When the band of the O-H stretch of weakly hydrogen-bonded OH bonded to Si (the higher in wavenumber of 2 such; 2 modes per cell) at the reacting site after the step O-H* + HfCp2Me2 → O-Hf(C5H5)2Me* + CH4 on α-cristobalite SiO2(101) with a single-silanol density of 4.9 nm⁻² (1.6 nm² cell) is calculated with r2SCAN+rVV10 (remark: not checked against measurements; the product may have lower forms), the IR band intensity per simulation cell (electric field along the surface normal) is 56 km/mol.
When the band of the umbrella of CH3 bonded to N (3 modes per cell) at the reacting site after the step N-H* + Hf(NEtMe)4 → N-Hf(NEtMe)3* + HNEtMe on Si(100)-2×1 saturated with one NH2 and one H per dimer (NH2 groups aligned on one side of the row) (1.2 nm² cell) is calculated with rev-vdW-DF2 (remark: not checked against measurements; the product may have lower forms), the IR band intensity per simulation cell (electric field along the surface normal) is 1.1 km/mol.
We ran GGA-PBEsol on the band of the bend of NH bonded to Hf and N (mixed with the twist of NH2 bonded to Hf and N; one mode per cell) at the reacting site after the step N-HfCl3* + N2H4 → N-HfCl2(NHNH2)* + HCl (earlier: HfCl4 binds at N-H and loses Cl as HCl) on β-Si3N4(0001) surface terminated with 6.0 NH2 and 6.0 NH per nm² (1.5 nm² cell) (remark: not checked against measurements; the product may have lower forms; rough, from few k-points) and found that its absolute IR intensity A per cell (E ∥ surface, both directions summed) is 5.2 km/mol.
When the band of the bend of OH bonded to two Hf (the higher in wavenumber of 2 such; 3 modes per cell) at the reacting site before the step N-H* + MoO2Cl2 → N-MoO2Cl* + HCl on aminated m-HfO2(001) (bridging NH2: 3.8 nm⁻², bridging OH: 3.8 nm⁻²) (1.1 nm² cell) is calculated with GGA-PBEsol (remark: not checked against measurements), the IR band intensity per simulation cell (electric field along the surface normal) is 1.0 km/mol.